Calculated properties

[PBEsol] InGaN2 in P3m1, +3% biaxial strain in the (11-20) plane: strain energy E_s = 21.27 meV per atom, mean biaxial stress (tension positive) = 8.486 GPa
[MACE-MPA-0 (machine-learned potential)] MgCd₂ZnO₄ in Pm, +1.6% biaxial strain parallel to (100), zero out-of-plane strain: strain energy E_s = 5.299 meV per atom, mean biaxial stress (tension positive) = 3.575 GPa